DFT results

- hydroxylated monoclinic HfO₂(001) surface (7.6 bridging OH/nm²), surface Hf atom (bonded to 6 O, and to N of the adsorbate; 1.1 Å below the adsorbate-free surface's top heavy atom) beside intact adsorbed HNMe2, coverage 0.95 per nm²: HSE06 ΔSCF on r²SCAN+rVV10 geometries (remark: its lab check passed, but had no case like this; its calibration, in a metal, may not carry over; less sure for a transition metal in a compound) core-level Hf 4f7/2 binding energy (from the vacuum level of the adsorbate-free surface, calibrated to one measured line) 21.37 eV